Calculated properties

| compound | space group | theory | remark | magnetic moment [μB/atom] |
|---|---|---|---|---|
| GaTe (gallium telluride) | P63/mmc | r2SCAN meta-GGA | - | 0.00 |
| VRhSb (vanadium rhodium antimonide) | Pnma | r2SCAN meta-GGA | - | 0.00 |
| tetragonal BiOCl | P4/nmm | r²SCAN+D4 | - | 0.00 |
| ZrReGe (zirconium rhenium germanide) | P-62m | r2SCAN meta-GGA | - | 0.00 |
| Sc3PbC | Pm-3m | r2SCAN meta-GGA | - | 0.00 |
| AcAlN2 (actinium aluminum nitride) | P4/nmm | r²SCAN+rVV10 | - | 0.00 |
| CaMgSi2O6 | P-1 | r2SCAN meta-GGA | - | 0.00 |
| HgAs2O3 | P6/mmm | optB86b-vdW | - | 0.00 |
| Cs2Zn5O6 (cesium zinc oxide) | F222 | r²SCAN+rVV10 | - | 0.00 |
| rock-salt ScC | - | r²SCAN+rVV10 | - | 0.00 |
| intermetallic ScPb | Fm-3m | r²SCAN+rVV10 | - | 0.00 |
| PdP3 (palladium phosphide) | Im-3 | r2SCAN meta-GGA | - | 0.00 |
| InAlWO6 | P312 | r²SCAN+rVV10 | - | 0.00 |
| LuNi | Cmcm | DFT (PBE) | - | 0.00 |
| YIr2B2C | I4/mmm | r2SCAN meta-GGA | - | 0.00 |
| LiScO2 (lithium scandium oxide) | R-3m | r2SCAN meta-GGA | - | 0.00 |
| BaSrCu4O4 | I-4m2 | r2SCAN meta-GGA | - | 0.00 |
| Cs2PdI2Cl4 | I4/mmm | r²SCAN+rVV10 | - | 0.00 |
| CsLiMoO4 (cesium lithium molybdenum oxide) | I-4 | r2SCAN meta-GGA | - | 0.00 |
| Rh7Ir2Au | P4/mmm | r2SCAN meta-GGA | - | 0.00 |
| Pt8In2P | P4/mmm | r2SCAN meta-GGA | - | 0.00 |
| Li2GeTeO6 | R3 | r2SCAN meta-GGA | - | 0.00 |
| YCuTe2 (yttrium copper telluride) | P3m1 | r²SCAN+rVV10 | - | 0.00 |
| intermetallic Sm6Cu16Al7 | Cm | r2SCAN meta-GGA | 4f moments left out | 0.00 |
| Ca2AsBr | I41/amd | r2SCAN meta-GGA | - | 0.00 |
| Mg2NbGa2B4 (magnesium niobium gallium boride) | P-3m1 | r2SCAN meta-GGA | - | 0.00 |
| Cu3PSe4 | Pmn21 | r2SCAN meta-GGA | - | 0.00 |
| HfBrCl | R-3m | HSE06+D3 | - | 0.00 |
| CrB-type LaGa | Cmcm | r²SCAN+rVV10 | the magnetic order is undecided | 0.06 |
| PdAgGe (palladium silver germanide) | P-62m | DFT (PBEsol) | - | 0.00 |
| intermetallic BaY4In5 | P4/mmm | DFT (PBE) | - | 0.00 |
| AcGaSi (actinium gallium silicide) | Pmma | r2SCAN meta-GGA | - | 0.00 |